According to PBEsol on r2SCAN geometries, one impact of a neutral 50 eV Ar atom on F-modified Si(100) (13.5 F nm⁻² added to the bare p(2×2) buckled-dimer reconstruction) (incident along the normal, on a line that passes 1.99 Å from F 0.9 Å above the top and 1.23 Å from F 0.2 Å below the top, slab at 0 K) (remark: not checked against measurements; a longer run might end differently; one trajectory, not a mean) has a ΔE$_{final}$ of the relaxed Ar-holding slab and everything that left it, at rest, relative to the untouched slab plus free Ar of 5.47 eV.